{"compound": "CaGa2P2", "space_group": "P63/mmc, hexagonal", "system": "calcium monovacancy, growth conditions giving the lowest defect formation energy", "method": "r²SCAN with HSE06 band edges", "remark": "further charges may be stable", "formation energy at the VBM for charge state -2 [eV]": 0.72}
{"compound": "SiS2", "space_group": "P21/c", "system": "P on S's site, site 4e at 0.25 0.14 0.49", "method": "r²SCAN+rVV10 with HSE06 band edges", "zero-phonon line for hole capture in charge state -1 [eV]": 2.24, "relaxation energy E_rel (hole capture, initial charge -1) [eV]": 0.39, "mean phonon energy E_ph for capture of a hole by the -1 charge state [meV]": 57, "lower limit of the Huang-Rhys parameter for hole capture at q = -1": 6.8, "classical barrier for nonradiative hole capture in charge state -1 [eV]": 2.18, "luminescence peak if a centre of charge -1 captures a hole radiatively [eV]": 1.85}
{"compound": "(0001) NiPt2Ag surface", "space_group": "R-3m, rhombohedral", "system": "Pt termination above Ni", "method": "DFT-r2SCAN", "workfunction [eV]": 4.99}
{"compound": "Ca5Ga6O14", "space_group": "Cmc21, orthorhombic", "system": "oxygen monovacancy, Wyck. 8b, frac. coords. 0.16 0.15 0.91", "method": "DFT-HSE06", "remark": "further charges may be stable", "trap level E_t − E_v (+2/0) [eV]": 2.83, "trap depth E_c − E_t (+2/0) [eV]": 2.07}
{"compound": "PdGeS3", "space_group": "Cmc21, orthorhombic", "method": "DFT-HSE06", "theoretical monolayer band gap [eV]": 1.86}
{"compound": "Mg2VN3", "space_group": "Cmc21, orthorhombic", "system": "sulfur-on-nitrogen substitution, Wyck. 8b, frac. coords. 0.15 0.18 0.58", "method": "r²SCAN with HSE06 band edges", "remark": "further charges may be stable", "number of unpaired electrons in the +1 charge state": 0.00, "number of unpaired electrons in the 0 charge state": 1}
{"compound": "zinc-blende GaN", "system": "magnesium-on-gallium substitution, growth conditions giving the lowest defect formation energy", "method": "r²SCAN with HSE06 band edges", "remark": "further charges may be stable", "formation energy at the VBM for charge state 0 [eV]": 2.15, "formation energy at the VBM for charge state -1 [eV]": 2.56}
{"compound": "LiZn(CO3)(OH)", "space_group": "Pmn21, orthorhombic", "system": "lithium antisite on the zinc site, growth conditions giving the lowest defect formation energy", "method": "r²SCAN with HSE06 band edges", "remark": "further charges may be stable", "defect formation energy with E_F halfway between the VBM and CBM [eV]": 0.45}
{"compound": "α-CaF2", "system": "vacancy-sodium pair (V_Ca–Na_Ca)", "method": "DFT-r2SCAN", "remark": "Na_Ca–v_Ca(-3) may not be converged", "binding energy of the complex (Na_Ca′ + V_Ca′′ -> (Na_Ca-V_Ca)′′′, positive = bound) [eV]": -1.05}
{"compound": "BaSi6ON8", "space_group": "Imm2, orthorhombic", "system": "carbon-on-oxygen substitution, growth conditions giving the lowest defect formation energy", "method": "r²SCAN with HSE06 band edges", "formation energy at the VBM for charge state +2 [eV]": -0.36, "formation energy at the VBM for charge state +1 [eV]": 0.82, "formation energy at the VBM for charge state 0 [eV]": 3.18, "formation energy at the VBM for charge state -1 [eV]": 5.88, "formation energy at the VBM for charge state -2 [eV]": 9.47}
{"compound": "(0001) LaMg2ZnP3 surface", "space_group": "P63/mmc, hexagonal", "system": "half a layer of ZnP termination above Mg, from the bulk band edges", "method": "DFT-HSE06", "ionization energy [eV]": 4.42}
{"compound": "Nd2BiO2", "space_group": "I4/mmm, tetragonal", "system": "neutral oxygen monovacancy, at the O-rich extreme", "method": "DFT-r2SCAN", "defect formation enthalpy ΔH_f [eV]": 5.86}
{"compound": "CaZnOS", "space_group": "P63mc, hexagonal", "system": "vanadium-on-zinc substitution, growth conditions giving the lowest defect formation energy", "method": "r²SCAN with HSE06 band edges", "remark": "further charges may be stable", "formation energy at the VBM for charge state -3 [eV]": 14.88}
{"compound": "(10-1) NbSb2 surface", "space_group": "C2/m, monoclinic", "system": "Sb termination above Sb and Nb", "method": "DFT-r2SCAN", "specific surface energy [J/m²]": 0.89}
{"compound": "(100) FeTa2O6 surface", "space_group": "P42/mnm, tetragonal", "system": "2 O termination above O, from the bulk band edges", "method": "r²SCAN+U", "ionization energy [eV]": 6.66}
{"compound": "YNb3S6", "space_group": "P63/mcm", "system": "(10-10) surface, ending in NbS2 over YNbS2, from the bulk band edges", "method": "DFT-HSE06", "conduction band minimum below the vacuum level [eV]": 3.58}
{"compound": "Ba3BPS7", "space_group": "Pnma", "system": "(001) surface, ending in 2 S over P, from the bulk band edges", "method": "DFT-HSE06", "conduction band minimum below the vacuum level [eV]": 2.97}
{"compound": "2H-Si", "system": "self-trapped hole (STH)", "method": "DFT-r2SCAN", "remark": "no self-trapped carrier was found", "polaron binding energy [eV]": 0.00}
{"compound": "CuAu-ordered GaAlAs2", "space_group": "P-4m2, tetragonal", "system": "carbon-on-arsenic substitution", "method": "r²SCAN with HSE06 band edges", "trap level E_t − E_v (0/-1) [eV]": 0.04, "trap depth E_c − E_t (0/-1) [eV]": 1.80}
{"compound": "HfSiO4", "space_group": "I41/amd, tetragonal", "system": "nitrogen-boron pair (N_O–B_Si)", "method": "DFT-r2SCAN", "remark": "B_Si–N_O(+1) has rearranged away from the named sites", "metastable trap level E_t − E_v (+2/+1) [eV]": 0.39, "metastable trap level E_t − E_v (+1/0) [eV]": 1.62}
{"compound": "C8H12Br2O4", "space_group": "P21/c", "system": "H vacancy", "method": "DD-RSH-CAM", "trap level E_t − E_v (+1/0) [eV]": 2.84, "trap depth E_c − E_t (+1/0) [eV]": 5.40, "trap level E_t − E_v (0/-1) [eV]": 4.51, "trap depth E_c − E_t (0/-1) [eV]": 3.73}
{"compound": "(111) PtAs2 surface", "space_group": "Pa-3, cubic", "system": "3 As termination above As, from the bulk band edges", "method": "DFT-HSE06", "ionization energy [eV]": 5.27}
{"compound": "CaSc2O4", "space_group": "Cmcm", "system": "Fe on Sc's site, in the growth that favours it most", "method": "r²SCAN with HSE06 band edges", "remark": "further charges may be stable", "defect formation energy with E_F halfway between the VBM and CBM [eV]": 0.44}
{"compound": "alpha-quartz SiO2", "space_group": "P3221, trigonal", "system": "carbon-on-silicon substitution, growth conditions giving the lowest defect formation energy", "method": "r²SCAN with HSE06 band edges", "defect formation energy with E_F halfway between the VBM and CBM [eV]": 2.17}